Simulation summary

DFT-r2SCAN run on hexagonal ZrNi2Sb (P63/mmc) finished: real dielectric function ε_1(633 nm) = 8.0, imaginary dielectric function ε_2(633 nm) = 18